Calculated properties

Crystal, Symmetry, Theory, Result
C5H4ClNO3S, "P21/c, #14", r2SCAN+rVV10 shifted to the HSE06 gap, refractive index at 589 nm (along b) 1.60; refractive index at 589 nm (at 44° from a) 1.87; refractive index at 589 nm (at 23° from c) 2.01
CoGeTe, "Pbca, #61", r2SCAN shifted to the HSE06 gap, refractive index at 589 nm (along a) 4.76; refractive index at 589 nm (along b) 5.15; refractive index at 589 nm (along c) 5.57
ThUO4, R-3m, r2SCAN+U shifted to the HSE06 gap, refractive index at 589 nm (across c) 2.21; refractive index at 589 nm (along c) 2.16
As2CaO8Zr, "I-4m2, #119", r2SCAN shifted to the HSE06 gap, refractive index at 589 nm (across c) 1.84; refractive index at 589 nm (along c) 1.96
Ca2Sb2Zn, "Pnma, #62", r2SCAN+rVV10 shifted to the HSE06 gap, refractive index at 589 nm (along a) 4.03; refractive index at 589 nm (along b) 4.40; refractive index at 589 nm (along c) 4.40
KSeH, R3m, r2SCAN+rVV10 shifted to the HSE06 gap, refractive index at 589 nm (across c) 1.83; refractive index at 589 nm (along c) 1.84
AuCsI6, "P-1, #2", r2SCAN+rVV10 shifted to the HSE06 gap, refractive index at 589 nm (at 17° from b) 2.94; refractive index at 589 nm (at 8° from c) 3.88; refractive index at 589 nm (at 31° from a) 3.86
Br12Mn5Sn, "C2/m, #12", r2SCAN+U+rVV10 shifted to the HSE06 gap, refractive index at 589 nm (perpendicular to the ab plane) 2.05; refractive index at 589 nm (along b) 2.13; refractive index at 589 nm (along a) 2.13
Ca3InP3, Pnma, r2SCAN shifted to the HSE06 gap, refractive index at 589 nm (along a) 3.31; refractive index at 589 nm (along b) 3.29; refractive index at 589 nm (along c) 3.43
C11H10O3N2S, "Cm, #8", r2SCAN+rVV10 shifted to the HSE06 gap, refractive index at 589 nm (along b) 1.72; refractive index at 589 nm (at 33° from c) 1.75; refractive index at 589 nm (at 38° from a) 1.80
C12H10N2O4S, "P-1, #2", r2SCAN+rVV10 shifted to the HSE06 gap, refractive index at 589 nm (at 24° from c) 1.74; refractive index at 589 nm (at 50° from a) 1.93; refractive index at 589 nm (at 22° from b) 2.04
CsRbCdSn, P21/m, r2SCAN shifted to the HSE06 gap, refractive index at 589 nm (at 32° from c) 2.90; refractive index at 589 nm (along b) 3.71; refractive index at 589 nm (at 49° from a) 4.48
CaO4U, "R-3m, #166", r2SCAN shifted to the HSE06 gap, refractive index at 589 nm (across c) 2.37; refractive index at 589 nm (along c) 2.32
C12H12BIN8Pb, "P-1, #2", r2SCAN+rVV10 shifted to the HSE06 gap, refractive index at 589 nm (at 29° from c) 1.81; refractive index at 589 nm (at 51° from b) 1.84; refractive index at 589 nm (at 43° from b) 1.90
Na4CaCl6, Cmcm, r2SCAN shifted to the HSE06 gap, refractive index at 589 nm (along a) 1.66; refractive index at 589 nm (along b) 1.64; refractive index at 589 nm (along c) 1.64
AlCl3H9N3, "P-1, #2", r2SCAN+rVV10 shifted to the HSE06 gap, refractive index at 589 nm (at 39° from a) 1.66; refractive index at 589 nm (at 42° from c) 1.66; refractive index at 589 nm (at 9° from b) 1.67